Calculated properties

gaseous ScO(OH), name: hydroxooxoscandium / ωB97M-V//ωB97X-D3(BJ) (remark: not checked against measurements) / vertical IP: 9.50 eV / AIE: 8.73 eV / EA (vertical): 0.78 eV / adiabatic electron affinity EA_ad: 0.88 eV / vertical detachment energy (VDE) of the anion: 0.95 eV